According to r2SCAN+rVV10, the ligand transfer F* + TiBr4 → Br* + TiFBr3, which hands Br to a top Si atom (originally bonded to 3 O and 1 F) on α-cristobalite SiO2(101) with 4.9 × 10¹⁴ F atoms per cm² (lateral cell area of 1.63 nm²) (remark: this method missed its lab check on barriers) has an E(TS) − E(adsorbed state) of 1.32 eV, a saddle-point energy relative to the separated reactants of 0.94 eV, a backward barrier from the adsorbed product state of 0.99 eV and an overall energy barrier, desorption included (largest energy rise from any state to any later state) of 1.32 eV.